- Pbcn Hf0.5Zr0.5O2 (101) slab in vacuum (8 cation layers), indexed on a 4.9 × 5.7 × 5.2 Å cell, Hf and Zr in alternate planes, bare: r2SCAN+rVV10 (remark: not checked against measurements; it may have no barrier to the lower form; only metastable; the k-mesh can miss a band edge) ionization energy of the surface with the higher vacuum level 6.82 eV, depth of the valence band maximum below the lower of the two surface vacuum levels 5.90 eV, E_EA on the high-vacuum-level side of the film 3.13 eV, EA (lower-vacuum-level face) 2.21 eV, calculated band gap E_g (counting any surface states) 3.69 eV
- freestanding HfO2 membrane with (001) faces and 6 cation layers, derived from the monoclinic P21/c polymorph, with 2 × (O replaced by NH) on each face per 26 Å² cell: r2SCAN+rVV10 (remark: not checked against measurements; sensitive to the arrangement of H; the k-mesh can miss a band edge) average ionization potential of the two surfaces 5.52 eV, E_ea averaged over the two sides 1.88 eV, calculated band gap E_g (counting any surface states) 3.63 eV